Relaxed structures from a DFT study of the etch step (*Ge)2(*GeH)GeI + HI(g) → (*Ge)2GeI2 + *GeH2 (HI breaking the Ge-Ge dimer bond) on Ge(100)-(2×1), with one H on each dimer atom

They can include metastable forms, forms that only their symmetry keeps from distorting, and reference structures, such as a clean host or a free molecule. Many lattices were held, and may come from another functional. Learned potentials proposed many of the starting structures, and made any amorphous part.

A slab (56 Ge, 23 H and 1 I atoms), relaxed in r2SCAN+rVV10 with the first 32 atoms held:
80
Lattice="11.3135 0 0 0 11.3135 0 0 0 25" pbc="T T F"
H 3.677 0.849 6.007
H 9.331 0.846 6
H 4.808 1.98 6.007
H 10.467 1.982 6
H 0.846 3.674 6
H 6.505 3.677 6.007
H 1.982 4.811 6
H 7.637 4.808 6.007
H 3.674 6.503 6
H 9.334 6.505 6.007
H 4.811 7.639 6
H 10.465 7.637 6.007
H 0.849 9.334 6.007
H 6.503 9.331 6
H 1.98 10.465 6.007
H 7.639 10.467 6
Ge 2.828 0 6.937
Ge 8.485 0 6.937
Ge 0 2.828 6.937
Ge 5.657 2.828 6.937
Ge 2.828 5.657 6.937
Ge 8.485 5.657 6.937
Ge 0 8.485 6.937
Ge 5.657 8.485 6.937
Ge 1.414 1.414 8.352
Ge 7.071 1.414 8.352
Ge 4.243 4.243 8.352
Ge 9.899 4.243 8.352
Ge 1.414 7.071 8.352
Ge 7.071 7.071 8.352
Ge 4.243 9.899 8.352
Ge 9.899 9.899 8.352
Ge 11.291 0.022 9.764
Ge 8.512 2.802 9.763
Ge 2.803 2.854 9.763
Ge 0.02 5.636 9.761
Ge 5.636 5.678 9.763
Ge 2.851 8.463 9.764
Ge 8.458 8.511 9.764
Ge 5.676 11.295 9.76
Ge 4.238 1.413 11.093
Ge 7.073 4.24 11.09
Ge 9.899 7.074 11.092
Ge 1.413 9.898 11.096
Ge 9.901 1.412 11.268
Ge 1.408 4.244 11.262
Ge 4.243 7.07 11.263
Ge 7.068 9.907 11.261
Ge 5.658 2.827 12.458
Ge 8.487 5.654 12.459
Ge 11.311 8.485 12.466
Ge 2.826 11.312 12.465
Ge 0.001 2.829 12.732
Ge 2.817 5.664 12.724
Ge 5.65 8.497 12.723
Ge 8.484 11.312 12.732
Ge 1.496 1.333 14.025
Ge 6.987 1.495 14.027
Ge 4.297 4.15 14.008
Ge 9.82 4.326 14.028
Ge 7.166 7.018 14.006
Ge 1.331 7.157 14.03
Ge 9.979 9.817 14.029
Ge 4.158 9.983 14.029
Ge 6.187 5.13 15.224
Ge 5.127 0.53 15.293
Ge 3.356 2.295 15.297
Ge 7.961 3.353 15.291
Ge 10.785 6.186 15.295
Ge 9.019 7.957 15.302
Ge 2.3 9.015 15.296
Ge 0.53 10.784 15.288
H 5.512 0.147 16.739
H 2.974 2.691 16.74
H 11.169 5.8 16.742
H 8.619 8.338 16.743
H 2.681 8.634 16.744
H 0.145 11.17 16.735
H 8.306 3.008 16.756
I 5.497 5.821 17.593

A slab (56 Ge, 23 H and 1 I atoms), relaxed in r2SCAN+rVV10 with the first 32 atoms held:
80
Lattice="11.3135 0 0 0 11.3135 0 0 0 27.5" pbc="T T F"
H 3.677 0.849 6.007
H 9.331 0.846 6
H 4.808 1.98 6.007
H 10.467 1.982 6
H 0.846 3.674 6
H 6.505 3.677 6.007
H 1.982 4.811 6
H 7.637 4.808 6.007
H 3.674 6.503 6
H 9.334 6.505 6.007
H 4.811 7.639 6
H 10.465 7.637 6.007
H 0.849 9.334 6.007
H 6.503 9.331 6
H 1.98 10.465 6.007
H 7.639 10.467 6
Ge 2.828 0 6.937
Ge 8.485 0 6.937
Ge 0 2.828 6.937
Ge 5.657 2.828 6.937
Ge 2.828 5.657 6.937
Ge 8.485 5.657 6.937
Ge 0 8.485 6.937
Ge 5.657 8.485 6.937
Ge 1.414 1.414 8.352
Ge 7.071 1.414 8.352
Ge 4.243 4.243 8.352
Ge 9.899 4.243 8.352
Ge 1.414 7.071 8.352
Ge 7.071 7.071 8.352
Ge 4.243 9.899 8.352
Ge 9.899 9.899 8.352
Ge 11.292 0.021 9.763
Ge 8.509 2.804 9.762
Ge 2.806 2.853 9.765
Ge 0.022 5.634 9.76
Ge 5.634 5.68 9.762
Ge 2.849 8.464 9.764
Ge 8.462 8.508 9.763
Ge 5.678 11.293 9.76
Ge 4.242 1.413 11.092
Ge 7.072 4.242 11.089
Ge 9.901 7.071 11.09
Ge 1.412 9.898 11.097
Ge 9.901 1.413 11.264
Ge 1.41 4.242 11.263
Ge 4.242 7.071 11.262
Ge 7.07 9.902 11.26
Ge 2.83 -0.001 12.462
Ge 5.662 2.827 12.457
Ge 8.49 5.651 12.455
Ge 11.312 8.482 12.464
Ge 0.003 2.824 12.729
Ge 2.819 5.662 12.723
Ge 5.651 8.493 12.72
Ge 8.486 11.31 12.728
Ge 1.497 1.329 14.024
Ge 6.989 1.491 14.023
Ge 4.3 4.149 14.008
Ge 9.824 4.324 14.024
Ge 7.163 7.011 14.002
Ge 1.331 7.153 14.029
Ge 9.981 9.815 14.024
Ge 4.16 9.981 14.026
Ge 6.195 5.12 15.222
Ge 5.128 0.529 15.292
Ge 3.357 2.294 15.296
Ge 7.968 3.346 15.285
Ge 10.782 6.186 15.294
Ge 9.015 7.955 15.292
Ge 2.302 9.012 15.293
Ge 0.532 10.779 15.287
H 5.513 0.145 16.739
H 2.976 2.692 16.739
H 8.308 3.005 16.746
H 11.156 5.799 16.742
H 8.616 8.336 16.735
H 2.683 8.631 16.74
H 0.147 11.165 16.734
I 5.542 5.81 17.598

A slab (56 Ge, 24 H and 2 I atoms), relaxed in r2SCAN+rVV10 with the first 32 atoms held:
82
Lattice="11.3135 0 0 0 11.3135 0 0 0 27.5" pbc="T T F"
H 3.677 0.849 6.007
H 9.331 0.846 6
H 4.808 1.98 6.007
H 10.467 1.982 6
H 0.846 3.674 6
H 6.505 3.677 6.007
H 1.982 4.811 6
H 7.637 4.808 6.007
H 3.674 6.503 6
H 9.334 6.505 6.007
H 4.811 7.639 6
H 10.465 7.637 6.007
H 0.849 9.334 6.007
H 6.503 9.331 6
H 1.98 10.465 6.007
H 7.639 10.467 6
Ge 2.828 0 6.937
Ge 8.485 0 6.937
Ge 0 2.828 6.937
Ge 5.657 2.828 6.937
Ge 2.828 5.657 6.937
Ge 8.485 5.657 6.937
Ge 0 8.485 6.937
Ge 5.657 8.485 6.937
Ge 1.414 1.414 8.352
Ge 7.071 1.414 8.352
Ge 4.243 4.243 8.352
Ge 9.899 4.243 8.352
Ge 1.414 7.071 8.352
Ge 7.071 7.071 8.352
Ge 4.243 9.899 8.352
Ge 9.899 9.899 8.352
Ge 11.291 0.023 9.763
Ge 8.509 2.805 9.764
Ge 2.806 2.852 9.766
Ge 0.024 5.632 9.759
Ge 5.633 5.681 9.761
Ge 2.848 8.465 9.764
Ge 8.463 8.508 9.763
Ge 5.679 11.292 9.76
Ge 4.244 1.413 11.094
Ge 7.071 4.243 11.089
Ge 9.906 7.073 11.085
Ge 1.411 9.899 11.095
Ge 9.901 1.414 11.266
Ge 1.408 4.24 11.263
Ge 4.242 7.071 11.261
Ge 7.072 9.904 11.259
Ge 8.499 5.65 12.446
Ge 2.827 0.001 12.459
Ge 5.663 2.825 12.461
Ge 0 8.483 12.462
Ge 8.486 0 12.731
Ge 0.004 2.824 12.734
Ge 2.818 5.661 12.723
Ge 5.649 8.497 12.713
Ge 1.503 1.332 14.031
Ge 6.989 1.49 14.032
Ge 4.292 4.141 14.012
Ge 9.821 4.323 14.023
Ge 7.174 7.02 13.981
Ge 1.33 7.152 14.028
Ge 9.984 9.817 14.022
Ge 4.158 9.981 14.017
Ge 6.202 5.127 15.186
Ge 5.131 0.512 15.294
Ge 3.366 2.283 15.315
Ge 7.969 3.348 15.293
Ge 10.778 6.187 15.291
Ge 9.016 7.958 15.29
Ge 2.303 9.011 15.29
Ge 0.534 10.779 15.285
H 5.517 0.099 16.728
H 11.145 5.805 16.742
H 8.605 8.334 16.731
H 2.685 8.636 16.74
H 0.147 11.158 16.733
H 2.988 2.683 16.758
H 8.308 3.028 16.756
I 5.517 5.937 17.539
H 5.825 3.582 18.626
I 6.083 2.128 19.336

A slab (56 Ge, 24 H and 2 I atoms), relaxed in r2SCAN+rVV10 with the first 32 atoms held:
82
Lattice="11.3135 0 0 0 11.3135 0 0 0 27.5" pbc="T T F"
H 3.677 0.849 6.007
H 9.331 0.846 6
H 4.808 1.98 6.007
H 10.467 1.982 6
H 0.846 3.674 6
H 6.505 3.677 6.007
H 1.982 4.811 6
H 7.637 4.808 6.007
H 3.674 6.503 6
H 9.334 6.505 6.007
H 4.811 7.639 6
H 10.465 7.637 6.007
H 0.849 9.334 6.007
H 6.503 9.331 6
H 1.98 10.465 6.007
H 7.639 10.467 6
Ge 2.828 0 6.937
Ge 8.485 0 6.937
Ge 0 2.828 6.937
Ge 5.657 2.828 6.937
Ge 2.828 5.657 6.937
Ge 8.485 5.657 6.937
Ge 0 8.485 6.937
Ge 5.657 8.485 6.937
Ge 1.414 1.414 8.352
Ge 7.071 1.414 8.352
Ge 4.243 4.243 8.352
Ge 9.899 4.243 8.352
Ge 1.414 7.071 8.352
Ge 7.071 7.071 8.352
Ge 4.243 9.899 8.352
Ge 9.899 9.899 8.352
Ge 5.671 11.303 9.747
Ge 11.286 0.027 9.765
Ge 2.836 2.847 9.762
Ge 8.514 2.804 9.767
Ge 0.007 5.643 9.764
Ge 5.63 5.684 9.77
Ge 2.847 8.464 9.766
Ge 8.474 8.469 9.765
Ge 4.279 1.43 11.124
Ge 7.074 4.246 11.096
Ge 1.407 9.898 11.092
Ge 1.452 4.273 11.212
Ge 9.865 7.022 11.158
Ge 7.055 9.879 11.187
Ge 9.902 1.421 11.273
Ge 4.237 7.076 11.277
Ge 2.83 0.017 12.444
Ge 5.722 2.843 12.515
Ge 11.312 8.463 12.457
Ge 8.42 5.603 12.579
Ge 8.431 11.262 12.646
Ge 0.045 2.904 12.656
Ge 2.815 5.675 12.749
Ge 5.631 8.544 12.698
Ge 1.495 1.387 13.955
Ge 7.013 1.417 14.031
Ge 4.296 4.121 14.027
Ge 7.117 7.11 14.047
Ge 9.942 9.815 13.951
Ge 4.132 10.007 14.03
Ge 9.881 4.3 14.066
Ge 1.323 7.18 14.071
H 9.973 1.316 14.769
Ge 8.924 2.369 15.204
Ge 0.45 10.872 15.174
Ge 5.121 0.526 15.311
Ge 3.341 2.277 15.308
Ge 10.773 6.203 15.335
Ge 9.021 7.992 15.31
Ge 2.202 9.138 15.268
Ge 5.712 5.599 15.391
H 0.06 11.257 16.621
H 8.929 2.283 16.726
H 2.943 2.685 16.743
H 8.638 8.416 16.745
H 5.495 0.131 16.757
H 11.14 5.846 16.792
H 2.461 8.974 16.776
I 3.954 6.548 16.984
I 7.292 4.728 17.217

A slab (56 Ge, 24 H and 2 I atoms), relaxed in r2SCAN+rVV10 with the first 32 atoms held:
82
Lattice="11.3135 0 0 0 11.3135 0 0 0 27.5" pbc="T T F"
H 3.677 0.849 6.007
H 9.331 0.846 6
H 4.808 1.98 6.007
H 10.467 1.982 6
H 0.846 3.674 6
H 6.505 3.677 6.007
H 1.982 4.811 6
H 7.637 4.808 6.007
H 3.674 6.503 6
H 9.334 6.505 6.007
H 4.811 7.639 6
H 10.465 7.637 6.007
H 0.849 9.334 6.007
H 6.503 9.331 6
H 1.98 10.465 6.007
H 7.639 10.467 6
Ge 2.828 0 6.937
Ge 8.485 0 6.937
Ge 0 2.828 6.937
Ge 5.657 2.828 6.937
Ge 2.828 5.657 6.937
Ge 8.485 5.657 6.937
Ge 0 8.485 6.937
Ge 5.657 8.485 6.937
Ge 1.414 1.414 8.352
Ge 7.071 1.414 8.352
Ge 4.243 4.243 8.352
Ge 9.899 4.243 8.352
Ge 1.414 7.071 8.352
Ge 7.071 7.071 8.352
Ge 4.243 9.899 8.352
Ge 9.899 9.899 8.352
Ge 11.29 0.024 9.764
Ge 8.509 2.804 9.763
Ge 2.805 2.852 9.764
Ge 0.021 5.634 9.76
Ge 5.635 5.68 9.762
Ge 2.848 8.465 9.765
Ge 8.463 8.507 9.765
Ge 5.68 11.291 9.759
Ge 4.241 1.409 11.089
Ge 7.073 4.243 11.088
Ge 9.902 7.071 11.093
Ge 1.41 9.9 11.096
Ge 9.899 1.413 11.268
Ge 1.408 4.242 11.262
Ge 4.245 7.074 11.261
Ge 7.071 9.903 11.263
Ge 5.664 2.821 12.45
Ge 8.491 5.649 12.46
Ge 11.311 8.487 12.464
Ge 2.829 11.312 12.462
Ge 11.312 2.827 12.733
Ge 2.819 5.666 12.714
Ge 5.652 8.495 12.724
Ge 8.486 11.31 12.735
Ge 1.495 1.329 14.023
Ge 6.987 1.494 14.026
Ge 4.297 4.144 13.988
Ge 9.822 4.325 14.036
Ge 7.17 7.018 14.007
Ge 1.333 7.155 14.019
Ge 9.981 9.814 14.032
Ge 4.16 9.982 14.029
Ge 6.188 5.117 15.198
Ge 5.125 0.533 15.293
Ge 3.356 2.297 15.289
Ge 7.967 3.343 15.3
Ge 10.797 6.185 15.295
Ge 9.025 7.95 15.307
Ge 2.301 9.01 15.292
Ge 0.533 10.78 15.291
H 5.508 0.159 16.742
H 2.978 2.703 16.731
H 11.206 5.803 16.731
H 8.618 8.328 16.748
H 2.682 8.627 16.739
H 0.152 11.167 16.738
H 8.291 3.002 16.763
I 5.364 5.809 17.544
H 7.712 5.534 18.658
I 9.179 5.323 19.352

A slab (56 Ge, 24 H and 2 I atoms), relaxed in r2SCAN+rVV10 with the first 32 atoms held:
82
Lattice="11.3135 0 0 0 11.3135 0 0 0 27.5" pbc="T T F"
H 3.677 0.849 6.007
H 9.331 0.846 6
H 4.808 1.98 6.007
H 10.467 1.982 6
H 0.846 3.674 6
H 6.505 3.677 6.007
H 1.982 4.811 6
H 7.637 4.808 6.007
H 3.674 6.503 6
H 9.334 6.505 6.007
H 4.811 7.639 6
H 10.465 7.637 6.007
H 0.849 9.334 6.007
H 6.503 9.331 6
H 1.98 10.465 6.007
H 7.639 10.467 6
Ge 2.828 0 6.937
Ge 8.485 0 6.937
Ge 0 2.828 6.937
Ge 5.657 2.828 6.937
Ge 2.828 5.657 6.937
Ge 8.485 5.657 6.937
Ge 0 8.485 6.937
Ge 5.657 8.485 6.937
Ge 1.414 1.414 8.352
Ge 7.071 1.414 8.352
Ge 4.243 4.243 8.352
Ge 9.899 4.243 8.352
Ge 1.414 7.071 8.352
Ge 7.071 7.071 8.352
Ge 4.243 9.899 8.352
Ge 9.899 9.899 8.352
Ge 11.29 0.023 9.763
Ge 8.508 2.805 9.764
Ge 2.806 2.852 9.766
Ge 0.024 5.633 9.759
Ge 5.633 5.68 9.761
Ge 2.848 8.464 9.764
Ge 8.463 8.508 9.763
Ge 5.679 11.293 9.76
Ge 4.245 1.414 11.094
Ge 7.07 4.243 11.091
Ge 9.906 7.072 11.087
Ge 1.411 9.9 11.094
Ge 9.9 1.414 11.267
Ge 1.408 4.241 11.264
Ge 4.242 7.07 11.261
Ge 7.072 9.905 11.26
Ge 8.498 5.649 12.448
Ge 2.826 0.002 12.458
Ge 5.663 2.826 12.464
Ge 0 8.484 12.463
Ge 8.486 0.001 12.733
Ge 0.002 2.825 12.735
Ge 2.817 5.662 12.724
Ge 5.648 8.497 12.714
Ge 1.501 1.332 14.03
Ge 6.988 1.49 14.036
Ge 4.291 4.142 14.014
Ge 9.819 4.324 14.026
Ge 7.173 7.019 13.982
Ge 1.33 7.153 14.029
Ge 9.983 9.817 14.023
Ge 4.156 9.981 14.015
Ge 6.198 5.13 15.192
Ge 5.127 0.512 15.293
Ge 3.363 2.284 15.315
Ge 7.967 3.35 15.298
Ge 10.778 6.187 15.291
Ge 9.014 7.958 15.291
Ge 2.303 9.012 15.29
Ge 0.534 10.779 15.286
H 5.512 0.094 16.726
H 11.149 5.804 16.741
H 8.604 8.334 16.731
H 2.687 8.636 16.738
H 0.148 11.159 16.734
H 2.984 2.683 16.758
H 8.308 3.027 16.761
I 5.511 5.956 17.541
H 5.758 3.579 18.63
I 5.961 2.106 19.314
